First-principles data

formula, symmetry, method, remark, alloy formation enthalpy from the Imm2 parent compounds CrTiHfN₃ and CrNbHfN₃ [meV per atom]
monoclinic Cr₂Hf₂N₆NbTi, C2, HSE06, doubtful: the cell and its end members may not have kept one structure, -28.22